## CuAu6Pd (P4/mmm), neutral Au vacancy (next to 8 Au and 4 Pd), relative to the pure elements, supercell of 32 atoms
HSE06 results
remark: doubtful: it includes the strain energy of another functional's geometry
E_f: 0.98 eV